At the HSE06 level, substitutional silver on the indium site (AgIn) in ordered In₀.₅Al₀.₅P (P4̄m2) shows a shortest Ag–P bond length, q = -2 of 2.49 Å and an off-centre displacement of the Ag atom at charge -2 of 0.01 Å.